DFT results

## adsorbate-free Pd(111), surface Pd atom (bonded to 9 Pd, and to O of the adsorbate; 0.1 Å above the adsorbate-free surface's top heavy atom) beside intact adsorbed MoO2Cl2, adsorbed at a surface density of 0.95 × 10¹⁴ per cm²
r2SCAN+rVV10 results
remark: at best metastable, as a reacted form is lower
smallest bonded Pd–Pd distance: 2.70 Å
longest Pd–Pd bond length: 2.90 Å
Pd(surface)-O(adsorbate) bond distance: 2.24 Å

## one nitrogen atom introduced into the amorphous W4N structure, in one cell, at the highest saddle of the easiest endless path, with nearby atoms W 1.96, W 2.00, W 2.04, W 2.12 Å away
r2SCAN meta-GGA results
remark: a learned potential made the glass; no mode is imaginary here, as the unstable one also moves the host
lowest of the three local vibrational mode (LVM) frequencies of N in the frozen host: 319 cm-1
N local vibrational mode (LVM) frequency (middle of three, fixed host): 432 cm-1
N vib. freq. (highest of 3, fixed host): 748 cm-1

## monoclinic zirconium(IV) oxide [P21/c], point defect As_Zr, total spin moment of 1 μB in the -2 charge state and 0 μB in the -3 charge state
r2SCAN + one-dimensional multiphonon theory with HSE06 coupling results
remark: one charge is never the lowest (negative U); the same atoms are lower as another defect; such values missed their lab check badly, and real capture can be far faster
electron capture cross section by direct multiphonon emission at 300 K for the defect in charge state -2: 6.8e-21 cm²

## Pt diffusion along the coincidence interface of Cu(111) with bcc Ta(110), 14:10 lattice match, 10.2° rotation, strains of 3.1% and -2.7% in Ta
RPBE results
remark: the same calculation in r2SCAN missed its lab check; an idealized interface; may depend on the cell's width
Q ∥ [-101] (incl. any defect formation): 1.55 eV
Q ∥ [1-21] (incl. any defect formation): 1.55 eV
change in diffusion activation energy from bulk to boundary (direction of lowest activation energy): -0.50 eV
effective boundary activation energy with segregation, Qgb + E_seg, minus the bulk activation energy (lowest-Q direction): -1.16 eV